| Crystal | Space group | System | Functional | Remark | Principal ¹¹⁵In hyperfine value (smallest in size) [MHz] | Principal ¹¹⁵In hyperfine value (middle in size) [MHz] | Principal ¹¹⁵In hyperfine value (largest in size) [MHz] |
|---|---|---|---|---|---|---|---|
| bixbyite In2O3 | Ia-3 | Fe on In's site, charge 0, spin 5/2, on the In site with 6 O at a mean 2.19 Å, about C2 symmetry, nucleus: In with 6 O at 2.13 to 2.24 Å, 3.83 Å from the atom with the most spin, mean of 2 alike | HSE06 | the isotropic part lacks core polarization | 3.22 | 3.52 | 5.33 |
| monoclinic IGZO | P2/m | interstitial N (N_i), Ga and Zn ordered in rows, charge +1, spin 1, about Cs symmetry, nucleus: In with 5 O at 2.09 to 2.26 Å and 1 N at 2.26 Å, 2.26 Å from the atom with the most spin, mean of 2 alike | HSE06 | this charge is never the stable one; the isotropic part lacks core polarization | 38.0 | 39.6 | 77.0 |
| zinc-blende indium phosphide | F-43m | phosphorus–indium divacancy (Va_P–Va_In), charge +1, spin 1/2, about Cs symmetry, nucleus: In with 4 P at 2.53 to 2.58 Å, 2.55 Å from the atom with the most spin, mean of 2 alike | HSE06 | the isotropic part lacks core polarization | -103 | -113 | -118 |